DFT results

trigonal Ge3C (space group P-3m1), at the lattice parameters of Si3C by DFT-r2SCAN => density of states within about 0.2 eV of the Fermi energy 0.164 states/eV per atom
orthorhombic OsIr3 (space group Cmmm) by DFT-HSE06 => density of states within about 0.2 eV of the Fermi energy 0.669 states/eV per atom, average Fermi velocity 7.870 10⁵ m/s